DFT-PBEsol gives trigonal NaRhS₂ [P3̄m1] an energy of formation of -0.82 eV per atom.

DFT (LDA) predicts that monoclinic ZnSbO₂I [P2₁/m] (remark: doubtful: it includes the strain energy of another functional's geometry) has an energy of formation of -1.27 eV per atom.

DFT-r2SCAN predicts that tetragonal Nb₂IrPd [P4/mmm] has an energy of formation of -0.47 eV per atom.

DFT (LDA) gives tetragonal BaZn₃In [I4mm] an energy of formation of -0.17 eV per atom.

RPA@r²SCAN gives tetragonal TiZrGe₂As₂ [P4mm] (remark: doubtful: it includes the strain energy of another functional's geometry) an energy of formation of -0.66 eV per atom.

DFT-HSE06 gives rhombohedral Cd₅PbSSe₅ [R3] an energy of formation of -0.68 eV per atom.

rSCAN gives cubic TlRbSe [F4̄3m] an energy of formation of -0.76 eV per atom.

DFT-PBEsol gives ZrTa2Si2 [P4/mbm] an energy of formation of -0.71 eV per atom.

SevenNet-l3i5 (machine-learned potential) predicts that alpha-Ga₄GeO₈ has an energy of formation of -1.80 eV per atom.

DFT-r2SCAN gives tetragonal CaAu₂Ge₂ [I4/mmm] an energy of formation of -0.46 eV per atom.

DFT (LDA) gives tetragonal Ca₂Li₂SeTeF₂ [P4mm] an energy of formation of -2.46 eV per atom.

LAK predicts that orthorhombic SnPtSe₄ [Imma] (remark: doubtful: it includes the strain energy of another functional's geometry) has an energy of formation of -0.39 eV per atom.

DFT-PBEsol predicts that monoclinic RbCsTl₂BrCl₃ [Pm] has an energy of formation of -1.45 eV per atom.

DFT-PBEsol predicts that orthorhombic CaZnO₂ [Pnma] has an energy of formation of -2.23 eV per atom.

DFT-HSE06 gives Na3H2F [Immm] an energy of formation of -1.08 eV per atom.

BLYP predicts that tetragonal Ti₃PtCo₂ [P4/mmm] (remark: doubtful: it includes the strain energy of another functional's geometry) has an energy of formation of -0.52 eV per atom.